Simulation summary

optB88-vdW on rev-vdW-DF2 geometries predicts that an ordered monolayer of the amine C6H7N (R-NH2 → RNH2*, R = phenyl) on bare Al(111) (remark: not checked against measurements; a thicker slab binds a little more weakly; a small difference, which magnifies errors; at one density or more, not every molecule is bonded to the surface) has a reaction energy per additional molecule as coverage goes from 3.63 to 4.15 nm⁻² (negative if favourable) of -1.7 eV and a reaction energy per additional molecule as coverage goes from 4.15 to 4.84 nm⁻² (negative if favourable) of -0.4 eV.

HSE06 on r2SCAN geometries gives a Ga atom (bonded to 4 O; 3.30 Å from the defect) at interstitial H (charge -1; as a hydroxyl; nearest metals In at 2.6 Å, In at 2.7 Å, In at 2.7 Å, In at 3.0 Å and In at 3.1 Å) in amorphous indium gallium zinc oxide with an atomic ratio of In:Ga:Zn = 4:1:1 (remark: such values missed their lab check; a learned potential made the glass; it may ionize in a larger cell; metals trap two of the electrons, and in HSE06 such forms are almost never as stable as charge +1) a C_Q (e²qQ/h) of ⁷¹Ga of 17.0 MHz.

r2SCAN gives an Al substitutional on Hf paired with an Al substitutional on Hf in monoclinic HfO2 (P21/c, #14) (net magnetization 1 μB (q = +1), 0 μB (q = 0)) (remark: the same atoms are lower as another defect; from an extrapolated curve; such barriers missed their lab check, and real ones can be far lower) a Marcus barrier for electron capture in charge state +1 of 2.44 eV.

PBEsol gives the band of the symmetric Si-Cl stretch of Cl bonded to Si (the higher in wavenumber of 2 such; one mode per cell) at the reacting site after the step O-H* + Si2Cl6 → O-Si(SiCl3)Cl2* + HCl (SiCl3 = trichlorosilyl) on amorphous SiO2 with 4.1 OH per nm² (1.5 nm² cell) (remark: not checked against measurements; one small patch, and a learned potential made the glass; the product may have lower forms; less sure, as it couples to atoms that were held) an IR band intensity per simulation cell (electric field along the surface normal) of 15 km/mol.

PBEsol ΔSCF on r2SCAN+rVV10 geometries gives a surface Co atom (bonded to 9 Co, and to I of the adsorbate; level with the adsorbate-free surface's top heavy atom; one of 7 alike) beside intact adsorbed HfI4 on bare Co(0001) slab (surface concentration Γ = 1.19 nm⁻²) (remark: its lab check passed, but had no case like this; its calibration, in a metal, may not carry over; about the mean of a spin-split line) an E_B(Co 2p3/2) (E_F = 0, calibrated to one experimental line) of 778.13 eV.

r2SCAN gives an O atom (neighbours Zn at 1.95 Å (which has 4 O), Zn at 1.98 Å (4 O), In at 2.04 Å (5 O), Zn at 2.06 Å (4 O); 3.08 Å from the defect) at an O vacancy with one H 3.9 Å away (charge -1; as H on metal; the missing O was bonded to 1 In and 3 Zn; the metals nearest to the vacant site are In at 1.7 Å, Zn at 1.8 Å, In at 2.4 Å, In at 2.5 Å and Zn at 3.2 Å) in amorphous In-Zn oxide (In:Zn = 1:2) (remark: not checked against measurements; a learned potential made the glass; it may ionize in a larger cell; metals trap two of the electrons, and in HSE06 such forms are almost never as stable as charge +1; includes a lasting rearrangement of the glass; without the cell's charged background, about 0.2 eV higher per unit of positive charge; with the core hole its sign may differ) an initial-state O 1s core-level shift (CLS) from the mean O binding energy in the defect-free film of -0.27 eV and an O 1s binding energy shift in the initial-state approximation, relative to the same atom without the defect of -0.64 eV.

r2SCAN gives an O atom (bonded to 4 In; 3.90 Å from the defect) at interstitial H (charge -1; as H on metal; nearest metals In at 1.8 Å, Zn at 2.2 Å, Zn at 2.5 Å, In at 2.7 Å and In at 3.0 Å) in non-crystalline In-Zn oxide of metal composition In:Zn = 2:1 (remark: not checked against measurements; a learned potential made the glass; usually not the lowest form at this charge; includes a lasting rearrangement of the glass; without the cell's charged background, about 0.2 eV higher per unit of positive charge; with the core hole its sign may differ) an initial-state O 1s core-level shift (CLS) from the mean O binding energy in the defect-free film of 0.00 eV and an O 1s binding energy shift in the initial-state approximation, relative to the same atom without the defect of 0.03 eV.

HSE06 on r2SCAN geometries gives heavily tin-doped GaSb (F-43m, 1.1×10²¹ dopant atoms/cm³ on 6.25% of the gallium sites) (non-SOC calculation, ordered array of charge-neutral dopants, undoped r2SCAN+rVV10 cell parameters) (remark: not checked against measurements) an undoped-host L-valley offset E_L − E_c of 0.178 eV, a L-valley energy shift with respect to the CB edge due to doping of -0.001 eV, an energy of the Δ valley (0.81 of the way from Γ to X) above the conduction band minimum in the undoped host of 0.527 eV and a Δ(E_valley − E_c), doped minus undoped, for the CB valley at 0.81 of Γ→X of -0.054 eV.

r2SCAN gives Bi-segregated Mo(110)/Ru(0001) coincidence interface (interfacial solute density of one atom per 1.05 nm², 15:16 surface cells in coincidence at 24.7°, ruthenium layer strained by 3% and 0.9%) (remark: not checked against measurements; an idealized interface, with no sites tried inside the Ru) an E_seg,FS (solute, bulk Mo substitutional site to Mo fracture surface, negative if bound) of -4.18 eV.

r2SCAN gives a Ga atom (bonded to 5 O at 1.85 to 2.11 Å) in amorphous indium gallium zinc oxide with an atomic ratio of In:Ga:Zn = 1:4:1 (defect-free quenched configuration #5) (remark: such values missed their lab check; a learned potential made the glass) a C_Q (e²qQ/h) of ⁷¹Ga of 13.7 MHz and an asymmetry parameter of the nuclear quadrupole interaction of 0.86.

HISS gives H interstitial adjacent to the As-terminated GaAs(001)/Al2O3 interface (in GaAs at a distance of 1.0 Å from its lower As-terminated (001) interface with Al2O3 (no. 2), 1-fold As-coordinated at q = +1, 1-fold at q = -1) (remark: one site in one model; the same calculation in HSE06 missed its lab check) an E(+1/-1) − E_V, with E_V of GaAs of 1.17 eV.

HSE06 on r2SCAN geometries gives an extra Ca atom in amorphous Si2N2O (charge +2, Fermi level at mid-gap, mean over cells' lowest sites) (remark: not checked against measurements; a learned potential made the glass; the guest binds to a flaw of the glass in some cells) a solution energy with a gas-phase Ca atom as reference of -3.48 eV.

RPBE//rev-vdW-DF2 predicts that the decomposition of AlI3* to AlI2* + I* over aluminum-terminated Al3Ti(110) with preadsorbed fluorine (15.0 atoms/nm²) (A = 1.4 nm²) (remark: the layer has a lower arrangement that the search missed; the surface itself rearranges; the layer rearranges into a higher form than its reference, and a lower one may exist; may include a further rebuilding of the surface; any barrier to entering the layer is left out; only an estimate, as no saddle converged) has a transition-state level on the energy profile, with the gas-phase reactant as zero of 1.34 eV.

r2SCAN-D4/SMD//B3LYP-D4 with no outer waters predicts that the aqueous conversion of [Cd(CH2N5)(OH)(H2O)4] (distorted octahedral, singlet, ligand bound by 1 ring N) to [Cd(CH2N5)(OH)(H2O)2] (tetrahedral, singlet, ligand bound by 1 ring N) (balanced by liquid water; ligand, in any protonation state: 5-aminotetrazolate) (remark: not checked against measurements) has a standard Gibbs energy change (ΔG°, 25 °C) of 8.8 kJ/mol.

r2SCAN on HSE06 geometries gives a Si substitutional on Hf paired with H in an interstitial position in HfZrO4 (Pc, #7) (polar orthorhombic phase, Hf and Zr in alternate (001) planes, charge 0, spin 1/2, about C1 symmetry, nucleus: O with 1 Si at 1.64 Å, 1 Hf at 2.12 Å and 1 Zr at 2.26 Å, 1.64 Å from the atom with the most spin) (remark: this charge is never the stable one; in a test radical the isotropic part was over 25% off the all-electron value) a ¹⁷O isotropic hyperfine coupling constant of -27.8 MHz and an electron–nuclear dipolar coupling constant T for ¹⁷O (A∥ = A_iso + 2T) of -5.69 MHz.

DD-RSH-CAM predicts that interstitial Ni in HfSiO4 (I41/amd) (remark: a lower state may be missing; a further charge may be stable; the carriers may be the host's own; a charge may not be stable; this method missed its lab check) has a lowest charge state that is stable of -4 e.